Compound & Symmetry & Method & Result \\
\hline
Ag$_{2}$Zn$_{3}$Al$_{2}$ & C2/m & r²SCAN & mean Bader charge (Ag) -0.42 e; mean Bader charge (Zn) -0.29 e; mean Bader charge (Al) 0.85 e \\
Ag$_{3}$AsO$_{4}$ (silver arsenate) & P$\bar{4}$3n & r²SCAN & mean Bader charge (Ag) 0.66 e; mean Bader charge (As) 2.76 e; mean Bader charge (O) -1.18 e \\